Simulation summary

SnC2O4 (space group C2/c) by r²SCAN+rVV10 (remark: doubtful) => reciprocal of the direction-averaged inverse hole effective mass 1.608 m0
O6PbSn2Sr (space group I-42m), +3% biaxial strain in the (100) plane by WC => reciprocal of the direction-averaged inverse hole effective mass 1.171 m0
BaBi2O4 (space group Fd-3m), on the lattice of BaLu2O4 by r²SCAN => reciprocal of the direction-averaged inverse hole effective mass 1.873 m0
AlCu2GaSe4 (space group I-4) by GGA-PBEsol => reciprocal of the direction-averaged inverse hole effective mass 0.209 m0, median energy of optical transitions 4.009 eV
alpha-mercuric sulfide by LDA => reciprocal of the direction-averaged inverse hole effective mass 0.473 m0
Xe (space group Fm-3m) by rev-vdW-DF2 => reciprocal of the direction-averaged inverse hole effective mass 1.408 m0
delafossite CuO2Sc (space group R-3m), +4.5% biaxial strain in the (11-20) plane by r²SCAN (remark: doubtful) => reciprocal of the direction-averaged inverse hole effective mass 1.095 m0
GeMg6O8 (space group Fm-3m), +1.6% biaxial strain in the (001) plane by HSE (remark: doubtful) => reciprocal of the direction-averaged inverse hole effective mass 1.262 m0
As3In4P (space group Amm2) by rSCAN (remark: doubtful: the gap is so narrow that the bands may be inverted) => reciprocal of the direction-averaged inverse hole effective mass 0.062 m0
BaO6PbSn2 (space group Amm2), +1% biaxial strain in the (001) plane, other dimensions held by GGA-PBEsol => reciprocal of the direction-averaged inverse hole effective mass 1.370 m0, strain energy 2.535 meV atom⁻¹, mean in-plane stress σ∥ (positive = tensile) 3.110 GPa
MoO12W3 (space group Pmm2), -0.5% biaxial strain in the (010) plane by GGA-PBEsol (remark: doubtful) => reciprocal of the direction-averaged inverse hole effective mass 1.634 m0
AlCu2GaO4 (space group R-3m) by r²SCAN (remark: doubtful: two programs disagree under PBEsol) => reciprocal of the direction-averaged inverse hole effective mass 2.055 m0
SnGeSe2 (space group Pm), -0.75% uniaxial strain along [010] by LDA => reciprocal of the direction-averaged inverse hole effective mass 0.329 m0
elpasolite Cs2NaYBr6 (space group Fm-3m), +1.6% biaxial strain in the (001) plane, other dimensions held by GGA-PBEsol (remark: doubtful) => reciprocal of the direction-averaged inverse hole effective mass 1.381 m0
C11H17NS3 (space group P1) by LDA (remark: doubtful) => reciprocal of the direction-averaged inverse hole effective mass 4.859 m0
GeKP (space group P6_3mc) by GGA-PBEsol => reciprocal of the direction-averaged inverse hole effective mass 0.322 m0
AgAsI6Li2 (space group R-3), at 6 GPa by GGA-PBEsol => reciprocal of the direction-averaged inverse hole effective mass 0.416 m0
GeH6Sr (space group Fm-3m) by SCAN (remark: doubtful) => reciprocal of the direction-averaged inverse hole effective mass 0.906 m0
lithium gallium nitride (Li3GaN2) (space group Ia-3), -3% biaxial strain in the (110) plane, other dimensions held by r²SCAN+D3(BJ) => reciprocal of the direction-averaged inverse hole effective mass 0.747 m0
C17H15NO4 (space group P1) by LDA (remark: doubtful) => reciprocal of the direction-averaged inverse hole effective mass 7.049 m0
FHfN (space group R-3m) by r²SCAN+D3(BJ) => reciprocal of the direction-averaged inverse hole effective mass 1.364 m0
C6H8Br2N2Ni (space group P2/c) by r²SCAN+rVV10 (remark: doubtful) => reciprocal of the direction-averaged inverse hole effective mass 2.892 m0
PbSrPBr (space group R3m), +1% uniaxial strain along [1-100] by vdW-DF-cx => reciprocal of the direction-averaged inverse hole effective mass 0.724 m0
C2H8Cl2N4S2Zn (space group P-1) by HSE06+D3 (remark: doubtful) => reciprocal of the direction-averaged inverse hole effective mass 5.033 m0